iridium monosilicide [Pnma, No. 62] (no deviation from stoichiometry) was studied in PBEsol + transition-state theory with r2SCAN vibrations (remark: the same calculation in r2SCAN missed its lab check on diffusion in compounds; the perfect crystal would probably distort at 0 K; the crystal distorts easily, so it may depend on the cell; may not be converged with the cell's size; a lower path may exist), where its Arrhenius activation energy at 300 °C of the net-transport (not tracer) diffusivity of Ir (along b) equals 3.63 eV, its log10 of the net-transport (not tracer) diffusivity of Ir in cm²/s at 100 °C (along b) equals -53.3, its log10 of the net-transport (not tracer) diffusivity of Ir in cm²/s at 300 °C (along b) equals -36.2 and its log10 of the net-transport (not tracer) diffusivity of Ir in cm²/s at 400 °C (along b) equals -31.5.